SnAuPd2Cu4 (Amm2) by DFT (r2SCAN) => avg. distance from Pd to its 12 NNs 2.723 Å
Pt7PdCo (Fmm2) by DFT-PBEsol => avg. distance from Pd to its 12 NNs 2.735 Å
Cu2NiPd4 (C2/m) by DFT (r2SCAN) => avg. distance from Pd to its 12 NNs 2.703 Å, avg. distance from Ni to its 12 NNs 2.637 Å
Pd2Co8Fe3 (C2/m) by DFT-PBEsol => avg. distance from Pd to its 12 NNs 2.555 Å